formula, space group, system, functional, remark, result
Hf3ZrCN3, Pmm2, "B_{i}^{×}, 32-atom cell", r²SCAN, -, density of states within about 0.4 eV of the Fermi energy 0.215 states/eV per atom
Ir3Ge7-type molybdenum antimonide, -, -, r²SCAN, -, density of states within about 0.4 eV of the Fermi energy 0.816 states/eV per atom
double perovskite Ba2LiOsO6, -, "V_{O}^{×}, 30-atom cell", LDA, doubtful, density of states within about 0.4 eV of the Fermi energy 0.517 states/eV per atom
Co3NiFe4, Im-3m, "neutral Fe-on-Ni antisite, 32-atom cell", r²SCAN, -, density of states within about 0.4 eV of the Fermi energy 0.540 states/eV per atom; electron spin polarization in an energy window around EF -52.42 %; net spin magnetisation per cell 74.87 μ_B; maximum atom-resolved spin moment 3.099 μ_B